Simulation summary

KTa2Nb2O6 (space group P4/mmm), (001) surface / RPBE (remark: on the TaO2 side of (001), nearest to Ta) / energy of CH4's fragments side by side in RPBE 1.39 eV